Formula & Space group & System & Method & Volume [Å³ per atom] \\
\hline
BaAl$_{2}$SiSn & P3m1, No. 156 & - & r²SCAN & 27.0 \\
Na4Se3S & P3m1 & - & MACE-MPA-0 (machine-learned potential) & 25.6 \\
BaHBrCl & Pm & +1% biaxial strain in the (001) plane & WC & 25.7 \\
Sn$_{2}$Zn$_{2}$Se$_{3}$Te & Cm, No. 8 & - & r²SCAN & 28.4 \\